Computed values

When the magnesium interstitial (Mgᵢ) in glassy Ga₂O₃ (mean over sites, Fermi level at the valence band's top, against hcp Mg) is calculated with r²SCAN (remark: the same calculation in HSE06 failed its lab check; a learned potential made the glass; only 1 of 6 sites gave a value), the formation energy in charge state +1 is -2.02 eV. We ran r²SCAN on substitutional arsenic on the germanium site (As_Ge) in glassy GeO₂ (mean over sites, Fermi level at the valence band's top, against black As and Ge) (remark: the same calculation in HSE06 failed its lab check; a learned potential made the glass) and found that its formation energy in charge state +1 is -0.24 eV, its formation energy in charge state 0 is 2.69 eV and its formation energy in charge state -1 is 4.82 eV. When Eu on In's site in amorphous In2O3 (mean over sites, Fermi level at the valence band's top, against distorted bcc Eu and tetragonal In) is calculated with r²SCAN (remark: the same calculation in HSE06 failed its lab check; a learned potential made the glass), the formation energy in charge state +1 is -3.05 eV and the formation energy in charge state 0 is -3.00 eV. When Zr on W's site in amorphous WO3 (mean over sites, Fermi level at the valence band's top, against ω-Zr and bcc W) is calculated with r²SCAN (remark: the same calculation in HSE06 failed its lab check; a learned potential made the glass), the formation energy in charge state 0 is -0.61 eV, the formation energy in charge state -1 is 0.85 eV, the formation energy in charge state -2 is 1.76 eV and the formation energy in charge state -3 is 4.48 eV. When substitutional hafnium on the aluminum site (Hf_Al) in glassy Al₂O₃ (mean over sites, Fermi level at the valence band's top, against hcp Hf and fcc Al) is calculated with r²SCAN (remark: the same calculation in HSE06 failed its lab check; a learned potential made the glass), the formation energy in charge state +1 is -2.42 eV, the formation energy in charge state 0 is 1.69 eV and the formation energy in charge state -1 is 5.69 eV. We ran r²SCAN on interstitial B in amorphous InGaZnO4 (mean over sites, Fermi level at the valence band's top, against α-rhombohedral B) (remark: the same calculation in HSE06 failed its lab check; a learned potential made the glass; only 1 of 6 sites gave a value) and found that its formation energy in charge state +1 is -2.22 eV. We ran HSE on interstitial oxygen (Oᵢ) in glassy SrTiO₃ (mean over sites, Fermi level at the valence band's top, against O2 molecules) (remark: this method failed its lab check; a learned potential made the glass) and found that its formation energy in charge state +1 is -0.91 eV, its formation energy in charge state 0 is 0.43 eV, its formation energy in charge state -1 is 2.94 eV and its formation energy in charge state -2 is 4.45 eV. When substitutional chlorine on the oxygen site (Cl_O) in glassy Ta₂O₅ (mean over sites, Fermi level at the valence band's top, against Cl2 molecules and O2 molecules) is calculated with HSE (remark: this method failed its lab check; a learned potential made the glass; the carrier often lies away from the defect), the formation energy in charge state -1 is 8.21 eV.